Computed values

* ZnO, Cd dopant on a Zn site (Cd_Zn), defect charge of 0: r²SCAN (remark: such values missed their lab check, which had only other elements) initial-state Zn 2p binding-energy shift from the perfect crystal (mean over 10 atoms 3.3 Å from the defect's centre) -0.01 eV, initial-state Zn 2p binding-energy shift from the perfect crystal (one atom 5.2 Å from the defect's centre) 0.06 eV